Computed values

According to our DFT code (PBE) with saddles, Cu with 0.105% Sn, 120 nm grains and Σ5(310) boundaries has an activation energy Q of the metal in the covered grain boundary of 0.891 eV, a solute remaining in the grains of 0.012 at%, a segregation energy ΔE_seg of -0.729 eV and a log₁₀(τ/h) of 2.24.
At the DFT code (PBE) with saddles level, a polycrystal of Al + 0.24% Mg with 60 nm grains separated by Σ5(310) boundaries shows an activation energy Q of the metal in the covered grain boundary of 0.978 eV, a solute remaining in the grains of 0.086 at%, a segregation energy ΔE_seg of -0.465 eV and a log₁₀(τ/h) of 0.87.
According to VASP (PBEsol) with Borisov's relation, Cu(0.072% Ta) alloy with 120 nm grains separated by Σ5(100) twist boundaries has an activation energy Q of the metal in the covered grain boundary of 1.09 eV, a solute remaining in the grains of 0.020 at%, a segregation energy ΔE_seg of -0.607 eV and a log₁₀(τ/h) of 4.09.
At the VASP (PBEsol) with Borisov's relation level, a polycrystal of Cu + 0.11% Zr with 200 nm grains separated by Σ5(310) boundaries shows an activation energy Q of the metal in the covered grain boundary of 1.60 eV, a solute remaining in the grains of 0.054 at%, a segregation energy ΔE_seg of -1.75 eV and a log₁₀(τ/h) of 6.43.
According to PBE saddle and defect formation energies, a polycrystal of Al + 0.15% Y with 200 nm grains separated by Σ5(310) boundaries has an activation energy Q of the metal in the covered grain boundary of 1.05 eV.
At the DFT code (PBE) with saddles level, a polycrystal of Al + 0.23% Ca with 60 nm grains separated by Σ5(310) boundaries shows an activation energy Q of the metal in the covered grain boundary of 1.06 eV, a solute remaining in the grains of 0.017 at%, a segregation energy ΔE_seg of -1.43 eV and a log₁₀(τ/h) of 3.38.
According to PBE saddle and defect formation energies, Al with 0.3% Y, 200 nm grains and Σ5(310) boundaries has an activation energy Q of the metal in the covered grain boundary of 1.05 eV.